DFT results

Ba8Ta9O27 (1 1 0) [P4/mmm, No. 123] was studied in r²SCAN, where its surface energy equals 1.15 J m-2.
Within GGA-PBEsol, V9InSn2 (1 1 0) [Cmcm, No. 63] is found to have a surface energy of 1.73 J m-2.
The (010) surface of CaB2O4 [P21] was studied in r²SCAN, where its surface energy equals 1.04 J m-2.
Ca2Fe3IrGe4 (0 0 1) [P1, No. 1] was studied in r²SCAN, where its surface energy equals 1.12 J m-2.
Within r²SCAN, Sm2MoMn3Ge4 (1 0 -1) [Pm, No. 6] is found to have a surface energy of 1.12 J m-2.
Within r²SCAN, Si7C (3 1 1) [P-43m, No. 215] is found to have a surface energy of 1.31 J m-2.
ZnZrN2 (10-14) [R-3m, No. 166] was studied in r²SCAN, where its surface energy equals 1.10 J m-2.
CoPd5Si3 (0 1 0) [Amm2, No. 38] was studied in r²SCAN, where its surface energy equals 1.55 J m-2.
A (2 1 0)-oriented surface of bismuth(III) phosphate (BiPO4) [P213, No. 198] was studied in r²SCAN, where its surface energy equals 0.70 J m-2.
Within r²SCAN, the (10-11) surface of Cu3TaSe3S [R3m] is found to have a surface energy of 0.47 J m-2.
CsCuHfS3 (0 1 1) [Cmcm, No. 63] was studied in r²SCAN, where its surface energy equals 0.45 J m-2.
Within r²SCAN, the (001) surface of ZrNbO3N [P21] is found to have a surface energy of 1.48 J m-2.
Within r²SCAN, Ti3Mn4Al (0 0 1) [P4/mmm, No. 123] is found to have a surface energy of 1.65 J m-2.
Within r²SCAN, PdBe (2 2 1) [P213, No. 198] is found to have a surface energy of 1.78 J m-2.
Within r2SCAN+rVV10, Ca8CoBi3N3 (1 0 0) [P4/mmm, No. 123] is found to have a surface energy of 0.96 J m-2.
Within r²SCAN, Mn6RhAl (1 2 2) [Amm2, No. 38] is found to have a surface energy of 1.69 J m-2.
Within r²SCAN, Gd2CrNiSi4 (1 0 2) [Pmmn, No. 59] is found to have a surface energy of 1.59 J m-2.
Within r2SCAN+D4, a (0 1 0)-oriented surface of arsenic tritelluride (As2Te3) [P21/c, No. 14] is found to have a surface energy of 0.17 J m-2.
Within r²SCAN, a (1 0 0)-oriented surface of niobium sesquioxide (Nb2O3) [C2/c, No. 15] is found to have a surface energy of 1.45 J m-2.
YNi2Al3 (20-21) [P6/mmm, No. 191] (ISPIN = 1) was studied in r²SCAN, where its surface energy equals 1.74 J m-2.
Within r2SCAN+rVV10, CsNdHgTe3 (1 3 0) [Cmcm, No. 63] is found to have a surface energy of 0.35 J m-2.
LaMnThOsO7 (1 1 0) [Imm2, No. 44] was studied in r2SCAN+U (remark: may be polar), where its surface energy equals 1.00 J m-2.
Within r²SCAN, Mn5Si3-type Cr5Si3 (10-12) is found to have a surface energy of 1.94 J m-2.
K3TiMn2As3S (1 1 0) [Cm, No. 8] was studied in r2SCAN+rVV10 (remark: may be polar), where its surface energy equals 0.57 J m-2.